| Crystal | Space group | System | Functional | Remark | Result |
|---|---|---|---|---|---|
| Ni₃BaP₂ | C2/m, #12 | (100) surface, 6.6 Å thin film | r2SCAN | - | surface energy per unit area 0.98 J/m2 |
| huntite-type Al₃TbB₄O₁₂ | - | - | PBEsol | - | maximum site-projected spin moment 5.814 μB |
| Ni₃Pt₃Fe | R3m, #160 | - | PET-OMat-S (machine-learned potential) | - | enthalpy of formation -0.03 eV atom⁻¹ |
| ordered Ge₁.₅Si₁.₅N₄ | P3, #143 | neutral missing N atom (VN) (site 6 of 8), relative to the pure elements, supercell of 28 atoms | SevenNet-0+D3(BJ) (machine-learned potential) | - | formation energy E_f 5.46 eV |
| epsilon-Co₃N | - | - | PBEsol+DMFT | - | maximum long-time d-shell magnetic moment in the paramagnetic phase 0.508 μB; maximum instantaneous local moment of a d shell 1.554 μB |
| RhZnSb | F-43m | (110) surface, 8.6 Å film | MVS | - | density of states N(E) averaged over approximately EF ± 0.2 eV 0.549 states/eV per atom |
| Au₂Pd | R-3m, #166 | - | r2SCAN-L | - | density of states N(E) averaged over approximately EF ± 0.2 eV 0.425 states/eV per atom |
| MgZnSSe | Cm | - | HSE06 | - | atomic volume 22.9 Å³/atom |
| Ni₇Zr₂ | C2/m, #12 | (001) surface, 11.9 Å thin film | LDA | doubtful: it includes the strain energy of another functional's geometry | surface energy per unit area 2.67 J/m2 |
| SnZn₄Ag₃Sr₂ | P-4m2, #115 | neutral missing Ag atom (VAg) (4-fold site), 30-atom host supercell | r2SCAN | - | average outward relaxation of the first-neighbor shell around the defect -0.029 Å; maximum atomic displacement in the host lattice 0.213 Å |
| Sn₂Zn₃Pt₂ | P6₃/mmc, #194 | substitutional As impurity at the Sn site (AsSn), sublattice concentration 1/12 | HSE06 | - | density of states N(E) averaged over approximately EF ± 0.4 eV 0.232 states/eV per atom |
| In₃Pd₁₃ | Amm2, #38 | substitutional Cd impurity at the In site (CdIn) (next to 1 In and 11 Pd), sublattice concentration 1/6 | r2SCAN+D3(BJ) | doubtful: it includes the strain energy of another functional's geometry | ΔE_sub 0.76 eV |
| GaCu₂Zr | Fm-3m, #225 | (110) surface, 4.3 Å thin film | LDA | doubtful: it includes the strain energy of another functional's geometry | surface energy per unit area 1.85 J/m2 |
| Au₂Ca₂PSb | P3m1, #156 | neutral missing Ca atom (VCa) (site 1 of 2), 24-atom host supercell | r2SCAN | - | average outward relaxation of the first-neighbor shell around the defect 0.042 Å; maximum atomic displacement in the host lattice 0.761 Å |
| IrAlF6 | R-3 | neutral Ir vacancy, 32-atom cell | r2SCAN+D3(BJ) | - | calculated energy gap between occupied and unoccupied states 0.727 eV |
| Zn₂Sn₃CdO₆ | Cm, #8 | neutral Zn on the Sn site (ZnSn) (site 3 of 3), 24-atom host supercell | M06-HF | - | calculated largest energy gap near the Fermi level 6.928 eV; calculated energy gap between occupied and unoccupied states 6.928 eV |
| ScGaY₄N₆ | C2/m, #12 | - | PBEsol | - | hole conductivity effective mass (directional harmonic mean) 0.408 m_0 |
| Ta4MnSi | P4/mcc | (101) surface, 5.8 Å film | r2SCAN | - | calculated energy band gap 0.00 eV |
| CdPb₂STe₂ | P-3m1, #164 | (11-20) surface, 8.7 Å thin film | HSE06 | - | calculated energy band gap 1.51 eV |
| SnAlMg₄ | P4/mmm, #123 | (101) surface, 7.7 Å thin film | HSE06 | - | calculated energy band gap 0.00 eV |
| SnAg₄Sr₂Ge₃ | P-4m2, #115 | neutral missing Ag atom (VAg) (site 2 of 3), 30-atom host supercell | r2SCAN | - | average outward relaxation of the first-neighbor shell around the defect -0.042 Å; maximum atomic displacement in the host lattice 0.087 Å |
| TaHfGe | I4/mmm, #139 | (100) surface, 7.7 Å thin film | PBEsol | - | calculated energy band gap 0.00 eV |
| L12 Cu₃Pt | - | substitutional Na impurity at the Pt site (NaPt), Na doping level: 12.5% | TM | - | density of states N(E) averaged over approximately EF ± 0.4 eV 0.398 states/eV per atom |
| GaCrNbC | P6₃mc, #186 | - | PBEsol | - | density of states N(E) averaged over approximately EF ± 0.2 eV 0.648 states/eV per atom; shear modulus (VRH average) 106.4 GPa; Hill Young's modulus EH 268.9 GPa; elastic modulus C11 307.6 GPa; elastic modulus C12 97.54 GPa; elastic modulus C13 151.9 GPa |
| RhMg₂Si | P6₃/mmc, #194 | - | PBEsol | - | atomic volume 16.5 Å³/atom |
| NbGe | P2₁3, #198 | (001) surface, 10.2 Å thin film | HSE06 | - | calculated energy band gap 0.00 eV |
| ordered Ga₀.₆Al₀.₄As | I-4m2, #119 | (100) surface, 6.0 Å thin film | r2SCAN | - | ionization potential 5.40 eV |
| CaSrGe | F-43m, #216 | - | PET-OMat-S+D3(BJ) (machine-learned potential) | - | incompressibility 32 GPa |
| Ca2Pt2Ga | P-1 | Li substituting for Ga, 1 in 6 | PET-OMAD-S (machine-learned potential) | - | ΔE_sub 0.93 eV |
| Ra2ScPtO6 | Fm-3m | Ir substituting for Pt, 1 in 4 | PBEsol | doubtful | spin polarisation near the Fermi level 4.86 %; net μ_spin per cell 3.022 μB |
| La12Y3Sc | P4/mmm | neutral La interstitial, 32-atom cell | r2SCAN | - | maximum atomic displacement in the host lattice 2.424 Å |
| IrRu | Pmma, #51 | (001) surface, 14.1 Å thin film | r2SCAN | - | surface energy per unit area 2.95 J/m2 |